DFT results

| compound | space group | case | theory | mean radial displacement of the defect's first coordination shell (positive outward) [Å] | maximum host-atom displacement [Å] |
|---|---|---|---|---|---|
| Cu3MoTi4 | P4/mmm | neutral Cu vacancy (V_Cu) (next to 6 Cu and 8 Ti), simulation box of 32 atoms | r2SCAN | -0.046 | 0.097 |